First-principles data

Task: estimate the PBE result for a (001) surface slab of Ag (silver) (about 10 Å thick, with Cu for the outermost Ag).
Answer: mean distance to the nearest neighbour 2.723 Å, height between the outermost atoms 7.543 Å and distance from a replaced site to the nearest atom of the rest of the film 2.671 Å

Q: What does PBE give for the (010) surface plane of Ga2AlAs2Sb (Cm, monoclinic) (6.3 Å film)?
A: The mean distance to the nearest neighbour is 2.515 Å, the distance between the film's outermost nuclei is 4.859 Å and the shortest distance between two atoms is 2.454 Å.

Q: What does PBE give for the (11-20) surface plane of Pb2SSe (R-3m, rhombohedral) (8.6 Å film)?
A: The mean distance to the nearest neighbour is 2.786 Å, the distance between the film's outermost nuclei is 6.494 Å and the shortest distance between two atoms is 2.747 Å.

Task: estimate the PBE result for the (010) surface plane of Mg2STe (Cm, monoclinic) (10.8 Å film).
Answer: mean distance to the nearest neighbour 2.516 Å, distance between the film's outermost nuclei 9.476 Å and shortest distance between two atoms 2.368 Å

Task: estimate the r²SCAN result for the (010) surface plane of TaNbAsP (Imm2, orthorhombic) (3.4 Å film).
Answer: mean distance to the nearest neighbour 2.442 Å, distance between the film's outermost nuclei 4.745 Å and shortest distance between two atoms 2.402 Å

Q: What does rVV10 give for a 2D form of molysite (ferric chloride) (R-3, rhombohedral) (2 layers) (remark: not the ground state)?
A: The mean distance to the nearest neighbour is 2.409 Å, the height between the outermost atoms is 8.536 Å and the mean spacing of the layers is 5.763 Å.

Task: estimate the PBE+D3(BJ) result for a 2D form of TiSTe (P3m1, trigonal) (2 layers).
Answer: mean distance to the nearest neighbour 2.523 Å, height between the outermost atoms 9.310 Å and mean spacing of the layers 6.144 Å

Q: What does PBEsol give for the (100) surface plane of Zr-Ta-Ga compound ZrTa2Ga9 (C2/m, monoclinic) (6.9 Å film)?
A: The mean distance to the nearest neighbour is 2.609 Å, the distance between the film's outermost nuclei is 5.171 Å and the shortest distance between two atoms is 2.538 Å.